DFT results

HSE06-D3(BJ)//r²SCAN+rVV10 predicts that the reaction Sc* + CH3CN(g) → Sc(CH3CN)* at a top Sc atom (originally bonded to 5 F) on fivefold-coordinated site on ScF3(100) (simulation cell with a 1.62 nm² cross-section parallel to the surface) (remark: not checked against measurements; includes a rearrangement of the surface) has a ligand-uptake reaction energy of -1.51 eV. RPBE//rev-vdW-DF2 predicts that the reaction 3 AlH3(N(CH3)3)(g) + 1/2 [Cu(Me-amd)]2(g) → CuAl2(s) + AlH2(Me-amd)(g) + 3 N(CH3)3(g) + 7/2 H2(g) (Me-amd: N,N'-dimethylacetamidinate) (remark: this method missed its lab check, putting depositions too far uphill) has a Gibbs free energy change at 200 °C for gaseous reactants and products each at 1 bar of -4.78 eV, a Gibbs free energy change at 300 °C for gaseous reactants and products each at 1 bar of -5.29 eV and a Gibbs free energy change at 400 °C for gaseous reactants and products each at 1 bar of -5.81 eV.